First-principles data

crystal	space group	theory	remark	energy relative to the composition-weighted average of SrTiO3 and BaTiO3 in their Pm-3m forms [meV per atom]
ordered Ba0.5Sr0.5TiO3	Fm-3m	SevenNet-0 (machine-learned potential)	doubtful: the cell and its end members may not have kept one structure	7.838